Computed values

single Mn adatom at a close-packed step on the Cu(100) surface; transition-state theory on r2SCAN+rVV10 (remark: this method missed its lab check on barriers); single-path rate of terrace migration by hopping at 25 °C 180000 s⁻¹; single-path rate of terrace migration by hopping at 100 °C 5.3e+06 s⁻¹; single-path rate of terrace migration by hopping at 250 °C 2.4e+08 s⁻¹; single-path rate of terrace migration by hopping at 400 °C 2e+09 s⁻¹